TaAu5 (C2/m) was studied in DFT-r2SCAN, where its magnetic moment equals 0.00 μB per atom.

Ag2CuFeO4 (P2/m) was studied in r²SCAN+U, where its magnetic moment equals 0.00 μB per atom.

LaCoN3 (C2/m) was studied in r²SCANh, where its magnetic moment equals 0.00 μB per atom.

Ti3Te4 (C2/m) was studied in DFT-r2SCAN, where its magnetic moment equals 0.13 μB per atom.

Within DFT-r2SCAN, stannite Ag2CdGeSe4 (I-42m) is found to have a magnetic moment of 0.00 μB per atom.

ordered Ba3.75Ca0.25OF6 (Cm) was studied in PBE0, where its magnetic moment equals 0.00 μB per atom.

Mg26CdSe27 (Fm-3m) was studied in B3LYP, where its magnetic moment equals 0.00 μB per atom.

Within DFT-r2SCAN, Mn2Fe3Ga3 (C2/m) is found to have a magnetic moment of 0.33 μB per atom.

Y3Zn11 (Immm) was studied in DFT-r2SCAN, where its magnetic moment equals 0.00 μB per atom.

BaY2NiO5 (Immm) was studied in r²SCAN+U+rVV10, where its magnetic moment equals 0.00 μB per atom.

Cu2GaTe3 (Cc) was studied in r²SCAN+rVV10, where its magnetic moment equals 0.00 μB per atom.

CsK2ScV2O8 (P-3m1) was studied in DFT-r2SCAN, where its magnetic moment equals 0.00 μB per atom.

Within r²SCAN+rVV10, thallium bismuth telluride (TlBiTe2) (R-3m) is found to have a magnetic moment of 0.00 μB per atom.

NiRu11O48 (P1) was studied in r²SCAN+rVV10 (remark: the magnetic order is undecided), where its magnetic moment equals 0.03 μB per atom.

Within DFT-r2SCAN, Tm2AlTe (Cmcm) (remark: 4f moments left out) is found to have a magnetic moment of 0.00 μB per atom.

Within DFT-r2SCAN, discandium carbide (Sc2C) (P-3m1) is found to have a magnetic moment of 0.00 μB per atom.

Within DFT-r2SCAN, AgCO2N3 (Pbcm) is found to have a magnetic moment of 0.00 μB per atom.

TaRh2 (Pnma) was studied in DFT-r2SCAN, where its magnetic moment equals 0.00 μB per atom.

Within DFT-r2SCAN, Sc35InSb18P18 (P3m1) is found to have a magnetic moment of 0.00 μB per atom.

Mg24CdZn7S32 (P-43m) was studied in r²SCANh, where its magnetic moment equals 0.00 μB per atom.

Ca5Si3 (I4/mcm) was studied in DFT-PBEsol, where its magnetic moment equals 0.00 μB per atom.

LuAgSn (P-62m) was studied in DFT-r2SCAN, where its magnetic moment equals 0.00 μB per atom.

Rb3Sn4 (I-43m) was studied in DFT-r2SCAN, where its magnetic moment equals 0.14 μB per atom.

Within DFT-r2SCAN, PdAsSe (P213) is found to have a magnetic moment of 0.00 μB per atom.

Within r²SCANh, ScTi15O32 (P-4m2) (remark: the magnetic order is undecided) is found to have a magnetic moment of 0.02 μB per atom.

TmFe2Al (P63/mmc) was studied in DFT-r2SCAN (remark: 4f moments left out), where its magnetic moment equals 0.00 μB per atom.

Within DFT-r2SCAN, CaPtAl6 (P4/mmm) is found to have a magnetic moment of 0.00 μB per atom.

Zr2Co3Ni4 (Fmmm) was studied in DFT-r2SCAN (remark: the magnetic order is undecided), where its magnetic moment equals 0.49 μB per atom.

AuIn31Sb32 (P-43m) was studied in r²SCAN+rVV10, where its magnetic moment equals 0.00 μB per atom.

Ca12Fe4GaAl3Zr8Si4O48 (C2) was studied in r²SCAN+U, where its magnetic moment equals 0.00 μB per atom.

Within DFT-r2SCAN, MgFeGaO4 (Imma) is found to have a magnetic moment of 0.00 μB per atom.

Within DFT-r2SCAN, Fe7Co24Sn (Pm-3m) is found to have a magnetic moment of 1.93 μB per atom.